According to DFT-r2SCAN, Ni in an interstitial position in Al7 In1 N8 [No. 8] (an ordered alloy) has a nearest-neighbour Ni–N distance, charge state +2 of 2.01 angstrom, a nearest-neighbour Ni–N distance, charge state +1 of 1.84 angstrom and a nearest-neighbour Ni–N distance, charge state 0 of 1.95 angstrom. According to DFT-PBEsol, the band of the Si-N stretch of NH2 bonded to Si (mixed with the motion of the slab's own bonds; 3 modes per cell) at the reacting site before the step N-H* + MoCl5 → N-MoCl4* + HCl on β-Si₃N₄(0001) with surface densities of 6.0 nm⁻² for NH₂ and 6.0 nm⁻² for NH (1.5 nm² cell) (remark: not checked against measurements) has an IR intensity per cell from the dynamic dipole normal to the surface of 26 km/mol. At the RPBE//r2SCAN+rVV10 level, the ligand transfer O* + MoF6 → O-MoF5* + F*, which hands F to a top Al atom (originally bonded to 3 O) on clean (0001)-oriented α-Al₂O₃ slab (1.37 nm² cell) (remark: not checked against measurements; other bonds change too) shows a reverse reaction barrier of 1.58 eV. At the rev-vdW-DF2 level, an ordered monolayer of the carboxylic acid C12H24O3 (R-COOH → RCOO* + H*, R = 11-hydroxyundecyl, H* on a surface anion) on bare (-111)-oriented monoclinic HfO₂ surface (2.29 molecules per nm², 1 per cell) (remark: not checked against measurements) shows a reaction energy per molecule relative to the uncoated surface and gas-phase molecules (negative = favorable) of -3.36 eV and a reaction energy per unit area relative to the uncoated surface and gas-phase molecules (negative = favorable) of -7.7 eV/nm². At the RPBE//rev-vdW-DF2 level, SiCl₂CH₂CHCH₂* -> SiClCH₂CHCH₂* + Cl* on RhSi(011) with the MnP structure, Si-terminated, in the b < a < c setting (remark: not checked against measurements) shows a reaction energy with each species adsorbed separately of -0.48 eV. According to r2SCAN+rVV10//rev-vdW-DF2, the reaction SiClF2* → SiClF* + F* on Co/Si-terminated CoSi(100) (remark: not checked against measurements; the slab's lower magnetic state isn't used) has a reaction energy with each species adsorbed separately of 0.49 eV. According to TASK on r2SCAN+rVV10 geometries, the short-circuited MoSi₂/o-Hf₀.₅Zr₀.₅O₂/MoSi₂ heterostructure (polar Pca2_1 phase, Si-terminated electrodes, all layers (001)-oriented) (8 cation planes thick, ordered alloy, tetragonal MoSi2 strained to fit the film, abrupt single-domain model, polarization counted from cubic fluorite) (remark: the same calculation in r2SCAN+rVV10 missed its lab check; includes any change in the interface's bonding) has an electron barrier with polarization pointing away from the electrode minus that with it pointing toward the electrode of -0.79 eV. At the DFT-r2SCAN level, oxygen vacancy near the HfO₂/Si(001) interface (2.7 Å into the amorphous HfO2 from interface 1, the upper (001) face of Si against HfO2, at a site bonded to 3 Hf) (remark: one site in one model; one charge is only metastable; a nearby site is lower; a lower state of another sort isn't counted; not converged with the cell's size; a lower structure may be missing; the same calculation in HSE06 missed its lab check) shows a Fermi energy relative to the Si VBM at which charge states +2 and +1 are equally stable of 1.32 eV and a Fermi energy relative to the Si VBM at which charge states +2 and 0 are equally stable of 1.19 eV. At the DFT-r2SCAN level, wurtzite-structure GaN containing 16.7 at.% zinc and 16.7 at.% zirconium relative to total cations (stress-free, one quasi-random Ga32Zn8Zr8N48 cell, lowest unconstrained path found for polarization reversal in 48 formula units) (remark: not checked against measurements) shows a polarisation switching barrier of 81.3 meV per formula unit. According to B2GP-PLYP-D3(BJ)//ωB97X-D3(BJ), the gas-phase ion-pair formation e⁻ + Ru(chd)(CO) → Ru(CO)⁻ + chd⁺ + e⁻ (chd: 1,3-cyclohexadiene) (remark: not checked against measurements; spin-contaminated) has an Eth (thermochemical, 0 K) of 9.90 eV. At the r2SCAN+rVV10 level, GaMe3 adsorbed on bare Ni(111) (coverage 1.20 per nm², reacted: split into GaCH3 (on Ni) and 2 × CH3 (on Ni), 2 Ga-C bonds opened) shows a total Bader charge on the initial adsorbate atoms of -0.37 e, a work function change upon adsorption of -1.01 eV and an unsigned net spin moment of the adsorbate by Hirshfeld population analysis of 0.07 μ_B. At the r2SCAN+rVV10 level, free-standing monolayer 2H-MoS₂ with P replacing S next to a vacancy of S in the opposite S plane (remark: not checked against measurements) shows a formation energy when neutral (from black P and α-S) of 4.83 eV. At the HSE06 on r2SCAN geometries level, an In atom (neighbours O at 2.05, 2.08, 2.20 and 2.29 Å; nearest metal In at 3.23 Å; 1.92 Å from the defect) with the most spin in its sphere at an O vacancy (charge +1; the missing O was bonded to 2 In and 1 Ga; nearest metals In at 1.9 Å, In at 2.1 Å, Ga at 2.3 Å, In at 3.3 Å and In at 3.7 Å) in amorphous InGaZnO_x (In/Ga/Zn molar ratio 3/1/2) (remark: a learned potential made the glass; it may ionize in a larger cell; this form is never the stable one in HSE06) shows an atomic s spin population ρs in the PAW sphere of 0.064 electrons, a p-electron spin moment of the atom within its PAW sphere of 0.056 electrons and a l = 2 spin population in the atom's PAW augmentation sphere of 0.015 electrons. According to B3LYP-D4/C-PCM with no outer waters, aqueous [Hg(C2O4)(H2O)3] (distorted square pyramidal, singlet, ligand bound by 2 carboxyl O; ligand, in any protonation state: oxalate) has a shortest mercury–carboxyl oxygen bond length of 2.276 angstrom, a Hg–O(ligand carboxyl) bond length (max.) of 2.282 angstrom, a shortest Hg–Ow bond distance of 2.354 angstrom and a maximum Hg–O distance to coordinated water of 2.422 angstrom. According to r2SCAN ΔSCF on r2SCAN+rVV10 geometries, a surface Ga atom (bonded to 4 O, and to N of the adsorbate; 2.3 Å below the adsorbate-free surface's top heavy atom) beside intact adsorbed aniline on a-InGaZnO₄ (6.9 OH/nm²) (coverage 0.86 per nm²) (remark: its lab check passed, but had no case like this; one small patch, and a learned potential made the glass; the surface is metastable, as it has a lower form) has an EB(Ga 2p3/2) − EB(substrate Ga 2p3/2) of 0.47 eV, a Ga 2p3/2 BE shift from the substrate line (initial-state part only) of 0.38 eV and a core-hole screening contribution to the Ga 2p3/2 BE shift relative to the substrate signal of 0.09 eV. At the HISS level, a Ca atom occupying a Zr lattice site in monoclinic ZrO₂ (net spin 0 μB at charge 0 and 1 μB at charge -1) (remark: one charge is never the lowest (negative U); one vibration describes it poorly; from an extrapolated curve; such values missed their lab check) shows a S (q = 0, from the q = -1 geometry) of 43. According to RPBE-D3(0) on r2SCAN+rVV10 geometries, a single Se atom on freestanding 1L h-BN with one V_N defect (the relaxed defect's two sides differ, and one is called the upper, where it lands from below) has a total spin magnetic moment of 1 μ_B. According to DFT-r2SCAN, the 12 non-hydroxyl O atoms (those within 4 Å of the defect) at interstitial H (charge +1; as a hydroxyl; nearest metals In at 2.6 Å, In at 2.7 Å, In at 2.9 Å, In at 3.0 Å and In at 3.2 Å) in amorphous oxide of In and Zn in the atomic ratio 5:1 (remark: not checked against measurements; a learned potential made the glass; without the cell's charged background, about 0.2 eV higher per unit of positive charge) has a mean initial-state chemical shift in O 1s binding energy with respect to the same sites in the defect-free host of 0.14 eV. At the HSE06 at r2SCAN's lattice level, a substitutional Sb dopant paired with F in an interstitial position in diamond cubic Si (charge 0, C3v symmetry) shows a d(F–Si) at the defect (64-atom host supercell, 1 k-point) of 1.748 angstrom. At the scalar-relativistic r2SCAN level, the isolated neutral Ti–Mo diatomic system (lowest electronic state found, spin-unrestricted) shows a ⟨S²⟩ at 1.2 Å of 0.00, a ⟨S²⟩ at 1.3 Å of 0.00, a ⟨S²⟩ at 1.4 Å of 0.00, a ⟨S²⟩ at 1.5 Å of 0.00, a ⟨S²⟩ at 1.6 Å of 2.00 and a ⟨S²⟩ at 1.8 Å of 2.29. At the r2SCAN with HSE06 band edges level, a Nb atom occupying a Si lattice site in N2 O1 Si2 [No. 36] (remark: less sure for a partly filled d or f shell; a charge may not be stable; an unsure finite-size correction; the carriers may be the host's own; the host's gap may be too narrow; this method missed its lab check) shows a transition level ε(2-/3-) measured from the VBM of 6.45 eV and a transition level ε(2-/3-) measured down from the CBM of 0.16 eV. According to r2SCAN-D4//ωB97X-D3(BJ), the gas-phase dissociative ionization e⁻ + ReO2(NMe2) → ReO(NMe2) + O⁺ + 2 e⁻ (remark: not checked against measurements) has an Eth (thermochemical, 0 K) of 21.20 eV. According to transition-state theory with Eckart tunneling on ωB97M-V//ωB97X-D3(BJ), ScCl₃ + SiH₄ → Sc(SiH₃)Cl₂ + HCl (silylation, gas phase) (remark: not checked against measurements; in ωB97M-V at 300 °C it's limited by the products' separation, so only an upper bound) has a log10 per-collision reaction probability (HPL, 100 °C) of -29.6, a log10 per-collision reaction probability (HPL, 200 °C) of -23.1, a log10 per-collision reaction probability (HPL, 300 °C) of -18.9 and a log10 per-collision reaction probability (HPL, 400 °C) of -16.0. At the transition-state theory on rev-vdW-DF2//r2SCAN+rVV10 level, tris(acetylacetonato)ruthenium adsorbed on a full inhibitor layer of (dimethylamino)trimethylsilane (bound by SiMe3(NMe2) + H* → SiC3H9* + C2H7N; 0.7 per nm²) on methyl-functionalized amorphous SiO₂ (model of SiOCH) with 2.8 Si-CH₃/nm² and 1.4 OH/nm² (1.45 nm² cell) (remark: not checked against measurements; crowded by its periodic images; one patch of a glass that a learned potential made; the slab may have a lower form; with estimated vibrations) shows an Arrhenius parameter Ea of molecular desorption at 250 °C of 0.92 eV, a log10 of the molecular desorption rate constant in s⁻¹ at 150 °C of 8.3, a log10 of the molecular desorption rate constant in s⁻¹ at 250 °C of 10.4 and a log10 of the molecular desorption rate constant in s⁻¹ at 350 °C of 11.8.